{"formula": "Co3SnP4O16", "sg": "Pm", "xc": "PBE+U", "magnetization M [μ_B/atom]": 0.1}
{"formula": "α-dititanium trioxide", "case": "+3% biaxial strain in the (0001) plane, other dimensions held", "xc": "PBEsol", "average nearest-neighbor distance [Å]": 2.052, "shortest bond length from O to its first coordination sphere [Å]": 2.052, "longest O–neighbour distance in the first coordination sphere [Å]": 2.083}